Calculated properties

ordered LaIn$_{0.5}$Ga$_{0.5}$O$_{3}$ (C2/m, #12) was studied in HSE (remark: doubtful: the cell and its end members may not have kept one structure), where its formation energy referenced to the Imma phases of LaInO$_{3}$ and LaGaO$_{3}$ equals 14.67 meV atom⁻¹.